{"formula": "Sr7Mn4GaSb4O24", "sg": "P1", "xc": "HSE06", "V/N [Å³/atom]": 12.7}